DFT results

[PBE] K2MgMnF6(110) (space group C2/m), 12.4 Å thick (remark: doubtful: the cells may differ in a second way, such as a distortion that only some of them made, so their differences needn't come from the stated change): surface energy = 0.3 J/m2